WSi2C3, (010)-oriented film, around 14 Å in thickness, indices relative to the ordered structure's axes, outermost C exchanged for Sn; PBEsol; calculated E_gap 0.0 eV
beryllium zinc sulfide BeZnS2 (space group Cm); HSE06; calculated E_gap 3.8 eV